{"formula": "LiFeVP4O14", "sg": "P1", "xc": "r2SCAN+U", "site-averaged Fe spin moment (incl. induced contributions) [Bohr magnetons]": 5, "site-averaged V spin moment (incl. induced contributions) [Bohr magnetons]": 1}